DFT results

According to AM05, HfZrO4 (No. 31) (remark: doubtful: it includes the strain energy of another functional's geometry) has an alloy formation enthalpy from the Pnma parent compounds HfO2 and ZrO2 of 0.812 meV per atom.